DFT results

## O vacancy with 2 added F atoms near the amorphous Al2O3/amorphous InGaZnO4 interface, a-Al2O3 side of interface 2, d = 0.4 Å
HISS results
remark: one site in one model; includes a wider rearrangement of the stack; an unsure charge correction; a lower structure may be missing; not checked against measurements
ΔE of the passivation reaction with F2 molecules as reference, E_F = midgap of a-InGaZnO4 (ΔE < 0 exothermic): -5.41 eV
energy of the passivation reaction with 2 HF that releases H2 (negative = exothermic), E_F at midgap of amorphous InGaZnO4: 0.67 eV

## O-deficient site (V_O) with added F close to the a-HfO2/a-In3GaZn2O8 interface, a-HfO2 side of interface 1, d = 0.8 Å
HISS results
remark: one site in one model; the defect moves or rebonds away from this site; a lower structure may be missing; not checked against measurements
ΔE of the passivation reaction with F2 molecules as reference, E_F = midgap of a-In3GaZn2O8 (ΔE < 0 exothermic): -2.88 eV
reaction energy of passivation by HF with release of 1/2 H2, Fermi level at midgap of amorphous In3GaZn2O8 (negative = exothermic): 0.16 eV

## O vacancy with added F near the interface of Al2O3 on GaN(0001), 0.8 Å inside the a-Al2O3 layer, measured from interface 1 with the Ga-face (0001) of GaN
DFT-HSE06 results
remark: one site in one model; a lower structure may be missing; not checked against measurements
final-minus-initial energy of the passivation reaction, exchanging atoms with molecular F2, at E_F = E_v + E_g/2 of GaN: -5.07 eV
passivation reaction energy (negative if exothermic) from HF, releasing 1/2 H2 (Fermi level at mid-gap of GaN): -2.16 eV

## Si dangling bond (backed by two O and one Si) with added F near the interface of SiO2 on Si(111), a-SiO2 side of interface 1, d = 1.4 Å
DFT-r2SCAN results
remark: one site in one model; the site was built around H, so may be tight; a lower structure may be missing; not checked against measurements
passivation energy E_pass vs. molecular F2 (E_F = E_v + E_g/2 of Si, exothermic if negative): -5.90 eV
defect passivation energy with HF as the reactant and 1/2 H2 as the byproduct (Fermi energy at the center of the silicon bandgap, negative if exothermic): -3.08 eV

## W_Ga+F near the a-SiO2/a-InGaZnO4 interface (model 2), a-InGaZnO4 side of interface 1, d = 4.0 Å
HISS results
remark: one site in one model; includes a wider rearrangement of the stack; an unsure charge correction; not checked against measurements
ΔE of the passivation reaction with F2 molecules as reference, E_F = midgap of a-InGaZnO4 (ΔE < 0 exothermic): -2.51 eV
reaction energy of passivation by HF with release of 1/2 H2, Fermi level at midgap of amorphous InGaZnO4 (negative = exothermic): 0.53 eV

## O vacancy with added 2 F near the interface of orthorhombic Hf0.5Zr0.5O2(100) on amorphous SiO2, in orthorhombic Hf0.5Zr0.5O2, 0.7 Å from interface 1
HISS results
remark: one site in one model; not checked against measurements
passivation reaction energy (negative if exothermic) exchanging atoms with F2 molecules (Fermi level at mid-gap of orthorhombic Hf0.5Zr0.5O2): -6.34 eV
passivation reaction energy (negative if exothermic) from 2 HF, releasing H2 (Fermi level at mid-gap of orthorhombic Hf0.5Zr0.5O2): -0.26 eV

## an O vacancy with added 2 F near the interface of amorphous HfO2 on amorphous InGa3Zn2O8, 2.5 Å into the amorphous InGa3Zn2O8 from interface 1
DFT-HSE06 results
remark: one site in one model; includes a wider rearrangement of the stack; a lower structure may be missing; not checked against measurements
ΔE of the passivation reaction with F2 molecules as reference, E_F = midgap of a-InGa3Zn2O8 (ΔE < 0 exothermic): -4.29 eV
energy of the passivation reaction with 2 HF that releases H2 (negative = exothermic), E_F at midgap of amorphous InGa3Zn2O8: 1.52 eV

## Si4O5N2/Si(001) interface, Si dangling bond (backed by three Si, a centre of the Pb family) with added F near the interface, at a depth of 0.9 Å in the Si from interface 1
DFT-HSE06 results
remark: one site in one model; the site was built around H, so may be tight; a lower structure may be missing; not checked against measurements
passivation energy E_pass vs. molecular F2 (E_F = E_v + E_g/2 of Si, exothermic if negative): -4.34 eV
defect passivation energy with HF as the reactant and 1/2 H2 as the byproduct (Fermi energy at the center of the silicon bandgap, negative if exothermic): -1.44 eV